Calculated properties

Calculations on CuZr2S4 (Fd-3m) with r2SCAN+rVV10 yield a plasma frequency along a of 3.29 eV, a plasma frequency along b of 3.29 eV, a plasma frequency along c of 3.29 eV and a highest plasma frequency of any direction of 3.29 eV.